DFT results

Compound	System	Method	Remark	VBM depth below vacuum [eV]
SbSeCl	substitutional Br on the Cl site (Br_Cl) in a sheet, 1 out of 12	GGA-PBEsol	doubtful	5.80